Simulation summary

rev-vdW-DF2 run on B3N2Sb [P-6m2] (remark: without LO-TO splitting) finished: highest zone-center phonon frequency = 1272 cm⁻¹
PBE+D3(BJ) run on InP [P4/nmm] (remark: doubtful) finished: density of states within about 0.2 eV of the Fermi level = 0.259 states/eV per atom, Drude plasma energy (along c) = 1.821 eV, resistivity times mean free path, ρλ (along c) = 48.93 10⁻¹⁶ Ω m²
PET-OMat-S (machine-learned potential) run on CdZnO2 [R3m], ε_biax = +2% in the (0001) plane, all other strains zero finished: energy relative to the unstrained cell = 7.555 meV/atom, mean in-plane stress, positive in tension = 3.989 GPa
LDA run on RhNiCu [P3m1] (remark: doubtful: it includes the strain energy of another functional's geometry) finished: formation energy = 0.13 eV per atom
LDA run on SbFeO3 [P4mm] finished: net magnetic moment = 0.00 μB per atom
rev-vdW-DF2 run on beta-SnSe [Cmcm] (remark: doubtful: the gap is so narrow that the bands may be inverted) finished: mean electron effective mass = 0.20 electron masses
GGA-PBE run on GeTiO4 [F-43m] finished: lattice constant a = 8.220 Å, density = 2.207 g/cm³, mean distance to the nearest neighbour = 1.761 Å, shortest distance from Ti to its first shell of neighbours = 1.808 Å, longest distance from Ti to its first shell of neighbours = 1.808 Å
GGA-PBEsol run on TaNSe [P21/c], uniaxially strained by +1.6% along [010], zero transverse strain finished: density of states within about 0.4 eV of the Fermi level = 0.143 states/eV per atom, energy relative to the unstrained cell = 3.870 meV/atom, uniaxial stress, positive in tension = 5.410 GPa